Computed values

Crystal; Space group; Case; Functional; Remark; Result
bare (0001)-oriented slab of hexagonal La2O3; -; "C atom (in C2H5S; bonded to 2 H, C and S) of reacted EtSH (split into C2H5S (on La) and H (on O)), coverage 0.83 per nm²"; r2SCAN ΔSCF on r2SCAN+rVV10 geometries; "not checked against measurements; other products may be lower; a little less sure, as it converged slowly"; "C 1s BE shift from C bonded to 2 H, C and S in gaseous EtSH -2.04 eV; final-state (screening) part of the C 1s shift (relative to C bonded to 2 H, C and S in gaseous EtSH) -1.44 eV"
bare monoclinic ZrO2(-111); -; "C atom (bonded to 3 H and N; C-N 1.43 Å) of intact adsorbed Ta(NMe2)5, coverage 0.75 per nm²"; PBEsol ΔSCF on r2SCAN+rVV10 geometries; "not checked against measurements; partly dissociated, with a bond stretched by over 18%"; C 1s core-level shift vs. C bonded to 3 H and N in gas-phase Ta(NMe2)5 0.02 eV
HfO2 (amorphous, 6.7 surface OH per nm²); -; "C atom (in a molecule with no bond to the surface; bonded to 3 H and C; one of 2 alike) of intact adsorbed Ru(EtCp)2, coverage 0.84 per nm²"; PBEsol ΔSCF on r2SCAN+rVV10 geometries; "not checked against measurements; one small patch, and a learned potential made the glass"; core-level C 1s binding-energy shift (relative to C bonded to 3 H and C in gaseous Ru(EtCp)2) -1.19 eV
Si0.5Ge0.5(100)-(2×1), with one H on each dimer atom; -; "C atom (in C4H9O; bonded to 2 H and 2 C; one of 2 alike) of reacted butanal (turned into C4H9O (with H from the slab, on Si)), coverage 0.82 per nm²"; PBEsol ΔSCF on r2SCAN+rVV10 geometries; "not checked against measurements; one random arrangement of the alloy; other products may be lower"; core-level C 1s binding-energy shift (relative to C bonded to 2 H and 2 C in gaseous butanal, a mean over 2 such atoms) -1.86 eV
α-cristobalite SiO2(101) surface with 4.9 single silanol groups per nm²; -; "C atom (in C12H21O5Ti; bonded to O and 3 C; one of 2 alike) of the adsorbed product of the step O-Ti(C5Me5)(OMe)2* + O3 → O-Ti(OMe)2(C5Me5O3)* (earlier: Ti(C5Me5)(OMe)3 binds at O-H and loses OMe as MeOH), coverage 0.61 per nm²"; r2SCAN ΔSCF on r2SCAN+rVV10 geometries; "not checked against measurements; the product may have lower forms"; "core-level C 1s binding-energy shift (relative to C bonded to 3 C and Ti in gaseous Ti(C5Me5)(OMe)3) 2.34 eV; initial-state part of the C 1s shift (relative to C bonded to 3 C and Ti in gaseous Ti(C5Me5)(OMe)3) 2.52 eV; final-state (screening) part of the C 1s shift (relative to C bonded to 3 C and Ti in gaseous Ti(C5Me5)(OMe)3) -0.18 eV"
ZnO(10-10) (wurtzite), hydroxylated, with 3.0 terminal OH/nm², 3.0 bridging OH/nm² and 3.0 H2O/nm²; -; "C atom (in C2H6Al; bonded to 3 H and Al; one of 2 alike) of the adsorbed product of the step O-H* + AlMe3 → O-AlMe2* + CH4, coverage 0.75 per nm²"; PBEsol ΔSCF on r2SCAN+rVV10 geometries; "not checked against measurements; the product may have lower forms"; shift in C 1s binding energy from that of C bonded to 3 H and Al in gaseous trimethylaluminum (TMA) -1.68 eV
hydroxylated α-Al2O3(0001) slab carrying 15.3 bridging OH groups per square nanometer of surface; -; "C atom (bonded to 3 H and C; one of 2 alike) of intact adsorbed Mg(EtCp)2, coverage 0.73 per nm²"; PBEsol ΔSCF on r2SCAN+rVV10 geometries; "not checked against measurements; partly dissociated, with a bond stretched by over 18%"; core-level C 1s binding-energy shift (relative to C bonded to 3 H and C in gaseous Mg(EtCp)2, a mean over 2 such atoms) -2.13 eV
Mo(110) (clean surface); -; "C atom (in C8H21N2Si; bonded to N and 3 C; one of 2 alike) of reacted SiH2(NHtBu)2 (split into C8H21N2Si (on Mo) and H (on Mo)), coverage 0.65 per nm²"; r2SCAN ΔSCF on r2SCAN+rVV10 geometries; "not checked against measurements; other products may be lower"; "core-level C 1s binding-energy shift (relative to C bonded to N and 3 C in gaseous SiH2(NHtBu)2, after adding the adsorbate-free surface's work function) -0.44 eV; initial-state part of the C 1s shift (relative to C bonded to N and 3 C in gaseous SiH2(NHtBu)2, after adding the adsorbate-free surface's work function) 1.47 eV; final-state (screening) part of the C 1s shift (relative to C bonded to N and 3 C in gaseous SiH2(NHtBu)2, after adding the adsorbate-free surface's work function) -1.91 eV"
Pd(111) (clean surface); -; "C atom (in C2H5Ga; bonded to 2 H, C and Ga) of reacted GaEt3 (split into C2H5Ga (on Pd) and 2 × C2H5 (on Pd)), coverage 0.95 per nm²"; r2SCAN ΔSCF on r2SCAN+rVV10 geometries; "not checked against measurements; other products may be lower"; "core-level C 1s binding-energy shift (relative to C bonded to 2 H, C and Ga in gaseous GaEt3, after adding the adsorbate-free surface's work function) -0.46 eV; initial-state part of the C 1s shift (relative to C bonded to 2 H, C and Ga in gaseous GaEt3, after adding the adsorbate-free surface's work function) 1.69 eV; final-state (screening) part of the C 1s shift (relative to C bonded to 2 H, C and Ga in gaseous GaEt3, after adding the adsorbate-free surface's work function) -2.15 eV"
bare diamond(100), with symmetric dimers (2×1); -; "C atom (bonded to H and 2 C, and to C of the surface; one of 3 alike) of intact adsorbed pyridine, coverage 0.99 per nm²"; r2SCAN ΔSCF on r2SCAN+rVV10 geometries; not checked against measurements; "core-level C 1s binding-energy shift relative to C bonded to H and 2 C in gaseous pyridine, a mean over 3 such atoms -0.25 eV; initial-state part of the C 1s shift (relative to C bonded to H and 2 C in gaseous pyridine, a mean over 3 such atoms) 1.25 eV; final-state (screening) part of the C 1s shift (relative to C bonded to H and 2 C in gaseous pyridine, a mean over 3 such atoms) -1.50 eV"
Cu(111) (clean surface); -; "C atom (in C6H16NSi; bonded to 3 H and C; one of 4 alike) of reacted SiH3(NiPr2) (split into C6H16NSi (on Cu) and H (on Cu)), coverage 1.14 per nm²"; PBEsol ΔSCF on r2SCAN+rVV10 geometries; "not checked against measurements; other products may be lower; the hole is probably overscreened in this small cell; a charge-transfer final state, so the main line may lie higher"; vacuum-referenced C 1s binding-energy shift (work function of the adsorbate-free surface added) vs. gas-phase SiH3(NiPr2) (C bonded to 3 H and C) -0.12 eV
bare Ru(0001); -; C atom (bonded to O and Co) of intact adsorbed Co(CO)3(NO), coverage 0.99 per nm²; PBEsol ΔSCF on r2SCAN+rVV10 geometries; "not checked against measurements; partly dissociated, with a bond stretched by over 18%"; C 1s BE shift (adsorbate-free surface WF added, ref. C bound to O and Co in Co(CO)3(NO) gas) -2.81 eV
bare, unpassivated (100) TiN; -; "C atom (in C2H6N; bonded to 3 H and N; one of 2 alike) of the adsorbed product of the step ZrCp(NMe2)3 → Zr(C5H5)(NMe2)2* + NMe2*, coverage 0.86 per nm²"; r2SCAN ΔSCF on r2SCAN+rVV10 geometries; "not checked against measurements; the program warned about the relaxation's electronic state; the product may have lower forms; the hole is probably overscreened in this small cell"; "C 1s binding energy plus the adsorbate-free surface's work function, minus the 1s binding energy of C bonded to 3 H and N in gas-phase ZrCp(NMe2)3 -1.89 eV; final-state (screening) part of the C 1s shift (relative to C bonded to 3 H and N in gaseous ZrCp(NMe2)3, after adding the adsorbate-free surface's work function) -1.81 eV"
Ir(111) (clean surface); -; "C atom (in CO; bonded to O, and to Ir of the surface) of reacted Co(CO)3(NO) (split into C2CoNO3 (on Ir) and CO (on Ir)), coverage 0.98 per nm²"; RPBE ΔSCF on r2SCAN+rVV10 geometries; "not checked against measurements; other products may be lower"; C 1s BE shift (adsorbate-free surface WF added, ref. C bound to O and Co in Co(CO)3(NO) gas) -2.20 eV
hydroxylated MgO(111) surface with 13.1 bridging OH groups per nm²; -; "C atom (in C5H5MgO3; bonded to H, 2 C and Mg) of the adsorbed product of the step O-Mg(C5H5)* + O3 → O-Mg(C5H5O3)* (earlier: MgCp2 binds at O-H and loses Cp as CpH), coverage 1.09 per nm²"; HSE06 ΔSCF on r2SCAN+rVV10 geometries; "not checked against measurements; the product may have lower forms"; C 1s binding energy shift relative to C bonded to H, 2 C and Mg in gas-phase MgCp2 -3.40 eV
zinc-blende AlAs; F-43m; C on As's site next to interstitial H, charge 0, atom: C with 1 H at 1.13 Å and 3 Al at 2.02 Å, part of the defect; r2SCAN ΔSCF; "such values missed their lab check; one k-point can split like atoms by about 0.3 eV"; "C 1s core-level binding energy shift relative to substitutional C on the As site in charge state -1 0.70 eV; C 1s initial-state CLS vs. C_As (q = -1) 0.47 eV; final-state contribution to the C 1s core-level shift relative to C on the As site in charge state -1 0.23 eV"
bare, unpassivated (110) GaAs; -; "C atom (bonded to 2 H, O and C; one of 4 alike) of intact adsorbed Si(OEt)4, coverage 0.74 per nm²"; PBEsol ΔSCF on r2SCAN+rVV10 geometries; "not checked against measurements; less sure, as electrons probably drifted into a level that the hole pulls down"; ΔBE C 1s vs. C bonded to 2 H, O and C in Si(OEt)4(g) -0.43 eV
Co(0001) (clean surface); -; "C atom (in CH3; bonded to 3 H, and to 3 Co of the surface) of the adsorbed product of the step InMe3 → InMe2* + Me*, coverage 1.19 per nm²"; RPBE ΔSCF on r2SCAN+rVV10 geometries; "not checked against measurements; the product may have lower forms"; ΔBE(C 1s) vs. C bonded to 3 H and In in InMe3(g) (adsorbate-free surface work function added) -0.69 eV
bare Pt(111); -; C atom (bonded to H, O and 2 C) of intact adsorbed iPrOH, coverage 0.94 per nm²; r2SCAN ΔSCF on r2SCAN+rVV10 geometries; not checked against measurements; "core-level C 1s binding-energy shift (relative to C bonded to H, O and 2 C in gaseous iPrOH, after adding the adsorbate-free surface's work function) -0.77 eV; initial-state part of the C 1s shift (relative to C bonded to H, O and 2 C in gaseous iPrOH, after adding the adsorbate-free surface's work function) 1.59 eV; final-state (screening) part of the C 1s shift (relative to C bonded to H, O and 2 C in gaseous iPrOH, after adding the adsorbate-free surface's work function) -2.36 eV"
Y2O3(111) (bixbyite, hydroxylated, bridging OH: 3.1 nm⁻²); -; "C atom (in C5H7O2; bonded to 3 H and C; one of 2 alike) of reacted acetylacetone (enol) (split into C5H7O2 (on Y) and H (on O)), coverage 0.52 per nm²"; HSE06 ΔSCF on r2SCAN+rVV10 geometries; "not checked against measurements; other products may be lower"; ΔBE(C 1s) relative to the C bonded to 3 H and C in gaseous acacH, average of 2 such atoms -1.50 eV
Al(111) (clean surface); -; "C atom (in C4F4; bonded to C, and to 3 Al of the surface) of reacted hexafluorobutadiene (split into 2 × F (on Al) and C4F4 (on Al)), coverage 0.91 per nm²"; r2SCAN ΔSCF on r2SCAN+rVV10 geometries; "not checked against measurements; other products may be lower"; "vacuum-referenced C 1s binding-energy shift (work function of the adsorbate-free surface added) vs. gas-phase C4F6 (C bonded to 2 F and C) -9.67 eV; carbon 1s binding energy shift excluding final-state relaxation (measured from C with 2 F and one C as bonded neighbours in C4F6 vapour, aligned to the vacuum level by adding the adsorbate-free work function) -5.78 eV; C 1s binding-energy shift due to final-state screening (relative to C with bonds to 2 F and C in C4F6 vapour, after adding the adsorbate-free surface's work function) -3.89 eV"
HfZrO4; Pc; complex of a Mg atom occupying a Hf lattice site and a C atom occupying an O lattice site, polar orthorhombic phase, Hf and Zr in alternate (001) planes, charge -2, on the O site with 2 Hf at 2.04 to 2.14 Å and 1 Zr at 2.17 Å, atom: C with 1 O at 1.53 Å, 2 Zr at 2.13 to 2.47 Å, 1 Hf at 2.18 Å and 1 Mg at 2.21 Å, part of the defect; HSE06 ΔSCF on r2SCAN geometries; such values missed their lab check; C 1s core-level binding energy shift relative to substitutional C on the O site in charge state -2 2.19 eV
4H-SiC(1-100)/SiO2 interface structure; -; "C atom (bonded to 4 Si at 1.86 to 1.90 Å; 2.3 Å from the defect's centre; 3.7 Å into the 4H-SiC from the interface) at interstitial H (charge -1; 5.5 Å into the 4H-SiC from the interface) in a stack"; r2SCAN ΔSCF on HSE06 geometries; "atoms' shifts narrowly missed their lab check; one small model of the interface"; C 1s BE shift vs. the same atom without the defect -0.74 eV
beta-Si3N4 (0001) (clean surface); -; "C atom (in CH3; bonded to 3 H, and to Si of the surface; one of 2 alike) of reacted AlMe2(OiPr) (split into Al (on N), 2 × CH3 (on Si) and C3H7O (on Si)), coverage 0.67 per nm²"; r2SCAN ΔSCF on r2SCAN+rVV10 geometries; "not checked against measurements; the surface is metastable, as it has a lower form; other products may be lower"; "C 1s core-level shift (CLS) referenced to C coordinated by 3 H and Al in the free Al(CH3)2(OiPr) molecule -0.08 eV; initial-state part of the C 1s shift (relative to C bonded to 3 H and Al in gaseous AlMe2(OiPr)) 1.19 eV; C 1s CLS, final-state part, vs. C bonded to 3 H and Al in AlMe2(OiPr)(g) -1.27 eV"